DFT results

Crystal	Symmetry	System	experimental value	Method	Remark	Surface energy [J/m2]
α-Ta₂C (112̄0) surface	-	film thickness 7.7 Å	-	DFT (PBE)	doubtful: it includes the strain energy of another functional's geometry	3.56
Cs2ClI	R-3m	(10-10) surface, 10.1 Å film	-	DFT-LDA	-	0.30
trigonal Ni₂In₃ (0001) surface	P3̄m1	film thickness 10.7 Å	-	DFT (PBE)	-	0.98
hexagonal NiSb (101̄0) surface	-	film thickness 6.8 Å	-	PET-MAD-S 1.6 (machine-learned potential)	-	0.92
orthorhombic ordered In₀.₂Ga₀.₄Al₀.₄P (100) surface	Imm2	film thickness 5.9 Å	-	DFT (PBEsol)	-	0.93
triclinic ordered PbSe₀.₅Te₀.₅ (001) surface	P1̄	film thickness 14.5 Å	-	r2SCAN meta-GGA	-	0.32
ScAlO3	C2/m	(001) surface, 6.4 Å film	-	DFT (PBE)	-	0.85
B20 NiSi (001) surface	-	film thickness 4.5 Å	-	WC	doubtful: it includes the strain energy of another functional's geometry	1.34
Ba2SrSi6	C2/m	(010) surface, 4.0 Å film	-	r2SCAN+D4+SOC	doubtful: it includes the strain energy of another functional's geometry	0.72
tetragonal ordered Ga₀.₈Al₀.₂P (100) surface	I4̄	film thickness 8.7 Å	-	PET-OMAD-S (machine-learned potential)	-	1.22
cubic MgO (110) surface	Fm3̄m	film thickness 6.0 Å	MgO (Fm-3m): mean surface energy = 1.2 J/m² (approximate)	DFT (PBE)	-	2.11
orthorhombic ordered PbS₀.₈Se₀.₂ (100) surface	Immm	film thickness 6.4 Å	-	PET-OMAD-S (machine-learned potential)	-	0.66
fcc Ag (110) surface	-	film thickness 5.7 Å	Ag (Fm-3m): mean surface energy = 1.14 J/m² (crystal-vapor)	revPBE	doubtful: it includes the strain energy of another functional's geometry	0.73
InBi	F-43m	(110) surface, 11.8 Å film	-	revPBE	doubtful: it includes the strain energy of another functional's geometry	0.17
rhombohedral ZnSnPAs (112̄0) surface	R3m	film thickness 6.2 Å	-	DFT (PBEsol)	doubtful: it includes the strain energy of another functional's geometry	0.67
trigonal B₂NP (112̄0) surface	P3m1	film thickness 7.2 Å	-	DFT (PBE)	-	-0.06